[phonons at Γ and the response to a field (r2SCAN+rVV10)] NbSe2I2 (space group C2/m): AMSET input static dielectric constant ε0 = 7.6, effective phonon energy for polar optical scattering = 18 meV
[phonons at Γ and the response to a field (r2SCAN)] kesterite Cu2ZnGeS4 (space group I-4): AMSET input static dielectric constant ε0 = 10.4, effective phonon energy for polar optical scattering = 39 meV
[phonons at Γ and the response to a field (r2SCAN)] Ag2Ga2TeS3 (space group C2), temperature: 600, bands: hse06, carriers: holes, doping: 19: AMSET input static dielectric constant ε0 = 10.1, effective phonon energy for polar optical scattering = 31 meV
[phonons at Γ and the response to a field (r2SCAN)] Zn2AsI (space group I-42d): AMSET input static dielectric constant ε0 = 12.7, effective phonon energy for polar optical scattering = 15 meV
[phonons at Γ and the response to a field (r2SCAN+rVV10)] Cd3Se2S (space group Cc): AMSET input static dielectric constant ε0 = 9.6, effective phonon energy for polar optical scattering = 29 meV
[phonons at Γ and the response to a field (r2SCAN)] GeS2 (space group I-42d): AMSET input static dielectric constant ε0 = 8.0, effective phonon energy for polar optical scattering = 33 meV
[phonons at Γ and the response to a field (r2SCAN)] zircon LuVO4: AMSET input static dielectric constant ε0 = 11.6, effective phonon energy for polar optical scattering = 56 meV
[phonons at Γ and the response to a field (r2SCAN)] ordered Cd0.25Zn0.75Se (space group Pmn21): AMSET input static dielectric constant ε0 = 9.5, effective phonon energy for polar optical scattering = 29 meV